When La2Zr2O7 (Fd-3m) is calculated with r2SCAN+U ΔSCF, scaled to measurement, the estimated lowest 4f→5d absorption energy of Ce³⁺ is 3.40 eV.
When Ho₅Tl₄ (P6₃/mcm, #193) is calculated with PBEsol, the mass density is 11.53 g/cm3, the signed distance to the hull of all other phases (positive above) is -4 meV atom⁻¹ and the D(E_F) is 0.73 per eV per atom.
When ZrRhSi (Pnma) is measured, the band gap is 0 eV (Co2P type, a metal, no gap). We ran r²SCAN on ZrRhSi (Pnma, #62) and found that its calculated band gap is 0.00 eV.
We ran r²SCAN on Ir₃Cu (R-3m, #166) and found that its cell volume per atom is 13.7 Å³/atom.
We ran HSE06 on Hg₃BeS₄ (I-42m, #121) and found that its hole Fermi surface complexity factor (HSE06) is 2.2, its smallest principal hole effective mass (HSE06) is 0.75 m_e, its maximum effective mass of holes over all directions with the HSE06 hybrid functional is 0.78 m_e, its smallest HSE06-calculated vertical energy distance from the hole band to the next band near the VB edge is 0.01 eV, its assured p-type complexity factor at the HSE06 level is 2.2 and its assured hole DOS mass m_dh calculated with the HSE06 hybrid functional is 1.32 m_e.
We ran HSE06 on HgAs₂O₆ (P-31m, #162) and found that its calculated band gap is 2.64 eV.
When V₄GaC₃ (P6₃/mmc, #194) is calculated with LDA, the cell volume per atom is 9.9 Å³/atom.
When Y2SbSe (Pmmn) is calculated with r2SCAN+rVV10 (remark: 100% if the elements aren't told apart), the Wulff area ratio A_{hkl}/A_total for the dominant form is 66 %.
When a neutral oxygen vacancy in samarium aluminate perovskite (O-rich) is calculated with r²SCAN, the ΔE_f is 6.97 eV.
When the Sc₂Pd₃Ag₃(10-11) surface (P6₃/mmc, #194) is calculated with r²SCAN, the surface energy per unit area is 1.28 J/m².
We ran r²SCAN on the Hf₇Sn₈SiO₃₂(011) surface (Fmmm, #69) and found that its surface energy per unit area is 1.39 J/m².
When an isolated Cd solute atom in MnFeCo₂ (P4/mmm, #123) is calculated with r²SCAN, the solution energy of Cd relative to its pure element is 1.37 eV, the solution energy of Cd referenced to its chemical potential at saturation is 1.37 eV and the change in supercell volume due to one Cd atom is 14.4 Å³.
When nickel in an interstitial position in delafossite YCuO₂ (R-3m, #166) is calculated with r²SCAN, the difference in total cell magnetic moment (with minus without one interstitial Ni atom) is 0.00 μB.
We ran r2SCAN+rVV10 on ordered Hf₀.₂₅Ti₀.₇₅N (Cmmm, #65) and found that its bulk modulus is 290 GPa.
We ran r2SCAN+rVV10 on Sillén X1 phase BaBiO₂Br and found that its total magnetic moment per atom is 0.00 μ_B/atom.
Experimentally, NiO(OH) (phase not stated) has an optical gap of 1.75 eV (approximate, n-type, charged electrode material, optical absorption). We ran r2SCAN+U on nickel oxyhydroxide (NiO(OH)) (Cm, #8) and found that its calculated band gap is 0.10 eV.
We ran r²SCAN on the TaMoN(001) surface (P4/nmm, #129) and found that its r²SCAN adsorption energy of H is -0.41 eV.
When ZnAlAsS (Pmn2₁, #31) is calculated with the study of doping limits (r2SCAN, against HSE06's band edges), the p-type dopability limit above the valence band edge is 0.31 eV, the n-type pinning energy below the CBM is 0.80 eV and the doping limit (lesser of n-type and p-type) is 0.31 eV.
When the PrNiSn₂(110) surface (Cmcm, #63) (spin polarisation off) is calculated with r²SCAN, the E_vac − E_F is 3.42 eV.
We ran r2SCAN+U on AgMnF₆ (P-1, #2) and found that its ΔE_f is -2.08 eV atom⁻¹.
We ran r2SCAN+U on Ba₂VO₄ (P2₁/c, #14) and found that its bulk modulus is 69 GPa.
We ran r²SCAN on the Ca₂₃CrSn₄O₃₂(010) surface (P2/m, #10) and found that its surface energy per unit area is 0.79 J/m².
When the (310) surface of Pr2ScSi2 (P4/mbm) is calculated with r²SCAN, the E_vac − E_F is 3.31 eV.
We ran r²SCAN on W₄Mo₃ (I4/mmm, #139) and found that its mass density is 15.35 g/cm3, its signed distance to the hull of all other phases (positive above) is 6 meV atom⁻¹, its E_coh is 6.97 eV atom⁻¹ and its D(E_F) is 0.48 per eV per atom.
When LiGeTe₂ (P-1, #2) is calculated with DD-r2SCANH with spin-orbit coupling, the calculated band gap is 1.08 eV.
We ran the study of doping limits (r2SCAN, against HSE06's band edges) on scheelite-type BaWO4 (I41/a) and found that its n-type pinning energy below the CBM is 0.869 eV and its p-type dopability limit above the valence band edge is 1.36 eV.
We ran r²SCAN on the Ir₃₂In₁₅B₃₂P(110) surface (C2/m, #12) and found that its surface energy per unit area is 1.19 J/m².
We ran r²SCAN on Ba24FeSn7O40 (C2) and found that its mass density is 5.87 g/cm3, its signed distance to the hull of all other phases (positive above) is 80 meV atom⁻¹ and its E_coh is 5.19 eV atom⁻¹.
When the (111) surface of Au3Sb (Pmmn) is calculated with r²SCAN, the E_vac − E_F is 4.76 eV.
When Ca₃Y₂Si₃O₁₂ (Ia-3d, #230) is calculated with r²SCAN, the ΔE_f is -3.44 eV atom⁻¹.
When TlCu₂TaS₄ (Ama2, #40) is calculated with DD-r2SCANH with spin-orbit coupling, the calculated band gap is 2.79 eV.
When the (110) surface of Na2SnSe3 (Cc) is calculated with r2SCAN+rVV10 (remark: may be polar), the surface energy per unit area is 0.36 J/m².